Simulation summary

We ran PBEsol ΔSCF on HSE06 geometries on a Hf atom (bonded to 6 O at 2.10 to 2.18 Å; 2.2 Å from the defect's centre; 4.1 Å into the orthorhombic Hf0.5Zr0.5O2 from the interface) at an O vacancy (charge +1; spin moment 1 μB; 3.0 Å into the orthorhombic Hf0.5Zr0.5O2 from the interface) in a stack of orthorhombic Hf0.5Zr0.5O2(100) on amorphous SiO2 (remark: atoms' shifts narrowly missed their lab check; one small model of the interface; the alloy is an ordered stand-in; the frozen core made Hf's shifts 21% too large in test molecules) and found that its initial-state part of the Hf 4f shift (relative to the mean line inside the orthorhombic Hf0.5Zr0.5O2 without the defect) is 0.16 eV and its final-state (screening) part of the Hf 4f shift (relative to the mean line inside the orthorhombic Hf0.5Zr0.5O2 without the defect) is -0.38 eV.